First-principles data

Within DFT (LDA), a neutral vacant Sc site (site 5 of 5) in Sc12GaAl3 (P4/mmm) (32-atom cell, from the pure elements) (remark: doubtful: it includes the strain energy of another functional's geometry) is found to have a formation energy of 1.98 eV.

Within DFT-r2SCAN, Ag2TlAlS4 (I-4) is found to have a volume of 23.3 Å³ per atom.

Within PET-OMat-S (machine-learned potential), a neutral vacant Ba site (next to 2 Ge, 3 I and 1 Te) in Ba4GeTeI2 (P2/m) (32-atom cell, from the pure elements) is found to have a formation energy of 2.50 eV.

Within HSE12s, Sc substituting for Nb in Nb2Pd9Bi (P4/mmm) (1 in 4) is found to have a density of states within about 0.4 eV of the Fermi level of 0.390 states/eV per atom.

Within DFT-r2SCAN, CoMg2In2 (P4/mmm) is found to have a density of states within about 0.4 eV of the Fermi level of 0.449 states/eV per atom.

Br substituting for Se in Sc5CSe4 (I4/m) (1 in 12) was studied in GAM, where its density of states within about 0.4 eV of the Fermi level equals 0.509 states/eV per atom.

Within r2SCAN+rVV10, CoAuIn3(11-20) (P3m1) (9.0 Å film) is found to have a surface energy of 1.10 J/m².

A neutral vacant Ag site (site 3 of 4) in Ag3Al (P4/mmm) (32-atom cell, Al-rich) was studied in DFT-PBEsol, where its formation energy equals 0.70 eV.

Within DFT-HSE06, AlB3P4 (R3m) is found to have a calculated widest gap near the Fermi level of 0.594 eV and a calculated gap between filled and empty levels of 0.594 eV.

InAl4As3Sb2 (Cm) was studied in DFT-HSE06, where its calculated smallest direct gap equals 1.739 eV.

InAlGaN3 (Pmn21) was studied in DFT-HSE06, where its calculated band gap equals 2.28 eV.

Neutral antisite Cu on the Si sublattice (3-fold site) in Ca2LaCu4Si4 (Immm) (33-atom cell, from the pure elements) was studied in DFT-PBEsol, where its formation energy equals 1.40 eV.

BaMnP2Se8 (P-3) was studied in DFT-HSE06, where its net magnetic moment equals 0.25 μB per atom.

Te substituting for Pb in B1 PbSe (1 in 16) was studied in DFT-r2SCAN (remark: doubtful: the moment doesn't fit the electron count, so bands are partly filled on this k-mesh), where its net spin moment of the cell equals 1 μB and its largest spin moment on one atom equals 0.467 μB.

Within DFT-r2SCAN, a neutral vacant Ga site (site 3 of 5) in Ba2Ga7Sn (P-4m2) (30-atom cell, from the pure elements) is found to have a formation energy of 0.53 eV.

Fe substituting for Cu in Ti5CuSb2 (C2/c) (1 in 4) was studied in DFT-PBEsol, where its density of states within about 0.4 eV of the Fermi level equals 1.170 states/eV per atom.

Ru5Ge (P2/m) was studied in PET-MAD-S 1.6 (machine-learned potential), where its volume equals 13.8 Å³ per atom.

Within DFT-PBEsol, ZrAuGa (P63mc) is found to have a lowest optical phonon at the zone centre (negative if imaginary) of 84.58 cm⁻¹.

Within DFT-PBEsol, Cs2Sn2Bi2I3Br9 (P1) is found to have a formation energy of -1.10 eV per atom.

Within LDA+U, ScInCrWO8 (P3m1) is found to have a volume of 15.9 Å³ per atom.

Within DFT-HSE06, a neutral vacant Mg site (site 3 of 3) in Mg3Cd5Te8 (Pm) (32-atom cell, from the pure elements) (remark: doubtful: it includes the strain energy of another functional's geometry) is found to have a formation energy of 4.24 eV.

Neutral interstitial Ca in Ba5Ca (P4/mmm) (24-atom cell, Ca-rich) was studied in DFT-PBEsol, where its formation energy equals 1.45 eV.

Within DFT-PBEsol, P substituting for S in a sheet of CoTeS (1 in 12) (remark: doubtful) is found to have a work function of 4.35 eV.

S substituting for Te (site 1 of 3) in ZrTe3 (P21/m) (1 in 24) was studied in r2SCAN+rVV10, where its density of states within about 0.4 eV of the Fermi level equals 0.241 states/eV per atom.